Crystal & Space group & System & Functional & Remark & Result \\
\hline
Hf$_{2}$Au$_{3}$ & P4/nmm & - & GGA-PBEsol & - & E$_{f}$ -0.61 eV/atom \\
EuIrPt & Imma & - & MACE-MPA-0 (machine-learned potential) & - & E$_{f}$ -0.71 eV/atom \\
Hf3Pd2NiGaAl2 & - & (010) film, about 12 Å thick ({10-10} on the underlying hexagonal axes), with Pt for the outermost Pd & r²SCAN & - & N(E) within ~0.2 eV of E$_{F}$ 0.500 states/eV per atom \\
Y$_{4}$CoAg(100) slab & C2/c & 8.1 Å film & MACE-MPA-0 (machine-learned potential) & doubtful: the cells may differ in a second way, such as a distortion that only some of them made, so their differences needn't come from the stated change & surface energy γ 0.78 J/m^2 \\
YFe$_{2}$Ge$_{2}$ & I4/mmm & point defect Co$_\text{Fe}$, 1 in 10 & GGA-PBEsol & - & a-axis lattice constant 3.950 Å; unit-cell parameter c 9.906 Å; mean distance between the dopant and its 4 nearest neighbours 2.301 Å; volume change per atom -0.134 % \\
WGe$_{2}$ & I4/mmm & point defect Sb$_\text{Ge}$, 1 in 18 & HSE & - & N(E) within ~0.4 eV of E$_{F}$ 0.171 states/eV per atom \\
InSnSb & P3m1 & - & GGA-PBEsol & - & lowest Γ-point phonon frequency excluding acoustic modes (imaginary reported as negative) 85.05 1/cm \\
AlVO$_{4}$ & C2/m & - & BEEF-vdW & doubtful & m$_{h}$* (harmonic average over directions) 3.358 m_0 \\